r²SCAN run on RbMnO2 (P-1) (remark: not the ground state) finished: largest spin moment on one atom = 3.347 μB